Task: estimate the transition-state theory on rev-vdW-DF2//r²SCAN+rVV10 (no better than guessing on published processes) result for the initial uptake of (cyclopentadienyl)tris(dimethylamido)hafnium after the inhibitor isopropanol (100 Pa; a layer with a one-molecule gap in each cell wherever it stays) on clean W(110) vs. amorphous SiO$_{2}$ with 4.1 OH/nm² (precursor partial pressure 10 Pa) (remark: this method missed its lab check on sticking probabilities; first steps on ideal surfaces, not a film's selectivity; one patch of a glass that a learned potential made; the slab has a lower form; this approach missed its lab check on selectivity; uptake on SiO2 is rough; uptake on W(110) is rough).
Answer: log10 of the uptake selectivity for W(110) over SiO$_{2}$ (ratio of rates) at 150 °C -15.8, log10 of the uptake selectivity for W(110) over SiO$_{2}$ (ratio of rates) at 250 °C -14.9 and log10 of the uptake selectivity for W(110) over SiO$_{2}$ (ratio of rates) at 350 °C -14.2